bare α-Al2O3(0001), surface Al atom (bonded to 6 O; 1.0 Å below the surface's top heavy atom; one of 7 alike)
functional: r2SCAN+rVV10
shortest Al–O bond: 1.80 Å
Al-O bond length (max): 1.96 Å